First-principles data

Sn6C5Ge (P3m1) | r²SCAN+rVV10 | DOS within ~0.4 eV of E$_F$ 0.165 states/eV per atom
TaWMo$_2$Se$_8$ (No. 187) | PBE+D3(BJ) | DOS within ~0.4 eV of E$_F$ 0.203 states/eV per atom